formula; space group; case; theory; remark; result
underdense amorphous InGaZnO4 of density 5.53 g/cm³; -; "O atom (bonded to 2 In and 2 Zn; 3.93 Å from the defect) at interstitial H (charge +1; as a hydroxyl; nearest metals Zn at 2.5 Å, In at 2.6 Å, In at 2.6 Å, In at 2.7 Å and Ga at 2.9 Å)"; r2SCAN; "not checked against measurements; a learned potential made the glass; without the cell's charged background, about 0.2 eV higher per unit of positive charge; with the core hole its sign may differ"; "O 1s binding energy shift in the initial-state approximation, relative to the O mean in the pristine film 0.39 eV; initial-state O 1s core-level binding energy shift relative to the same atom in the defect-free structure 0.06 eV"
(Nd, Ta) co-doped rutile TiO2 with 1 Nd and 1 Ta on Ti sites in 8 formula units; -; lowest-energy arrangement identified, unstressed, P1, a ≤ b in the ideal rutile setting, single-domain constant-strain response at 0 K; PBEsol; "the same calculation in r2SCAN+rVV10 missed its lab check; functionals give different forms of the rutile cell; the cell is polar, so this may be a frozen ferroelectric's response; undoped rutile TiO2 comes out much too soft"; "εr along c between E = −1 and +1 MV/cm 49.2; field-induced polarization at 1 MV/cm along c (stiffer field polarity) 4.10 μC/cm2; capacitive energy density on charging to 1 MV/cm along +c or −c, whichever is dielectrically stiffer 2.03 J/cm³; induced dipole moment per unit volume at 1 MV/cm along +c or −c, whichever is dielectrically softer 4.43 μC/cm2; stored energy density W at E = 1 MV/cm (E ∥ c, softer sense) 2.25 J/cm³"
gas-phase dissociative electron attachment e⁻ + Mo(NtBu)2Br2 → Mo(NtBu)2Br⁻ + Br; -; -; ωB97M-V//ωB97X-D3(BJ); "not checked against measurements; far from the other functionals"; thermochemical threshold at 0 K 1.67 eV
Y(MeCp)3 adsorbed on hydroxylated α-Al2O3(0001), with 15.3 bridging OH per nm²; -; adsorbed without dissociation, 0.73/nm²; r²SCAN+rVV10; -; "net charge of the adsorbed species by Bader partitioning 0.00 e; ΔE_vac on adsorption 0.02 eV"
4H-SiC; P63mc; O interstitial defect (O(i)), 4H polytype, charge -1, spin 1/2, about Cs symmetry, nucleus: O with 1 C at 1.41 Å and 2 Si at 1.63 to 2.01 Å, part of the defect, 1.63 Å from the atom with the most spin; DD-PBE0 on HSE06 geometries; "this charge is never the stable one; probably depends on the cell's size"; "¹⁷O A_iso -40.8 MHz; anisotropic part b of the ¹⁷O hyperfine interaction (A∥ = a_iso + 2b) -0.33 MHz; oxygen-17 quadrupole coupling constant (QCC) -8.66 MHz; Voronoi spin population of the atom 0.010 electrons"
H3PO4 pathway for Si–N cleavage of the SiO_xN_y model cluster Si(OSiH3)3-NHSiH3 in water; -; associative attack at 1 molar etchant, with 3 more water molecules included explicitly; PBE0-D3(BJ)/SMD//B3LYP-D4; "this method missed its lab check; ωB97M-V's Si-N barriers are far below those from measured etch rates"; "free energy of activation ΔG_act (25 °C, max. rise from reactants or any prior minimum) 56.6 kJ/mol; per-bond log10 TST rate (rate in s⁻¹) for 1 M etchant at T = 25 °C 2.9"
a random fcc Al0.917Li0.083 alloy; -; -; r2SCAN; -; "lattice parameter (a) 3.998 Å; average Al-Al bond length 2.829 Å; ⟨r_Al-Li⟩, mean bond length 2.818 Å; average Li-Li bond length 2.824 Å"
gaseous Cr(dmap)3; -; dmap: 1-dimethylamino-2-propoxo; ωB97M-V//PBE0-D3(BJ); -; ΔE(BS doublet − quartet) 77.4 kJ/mol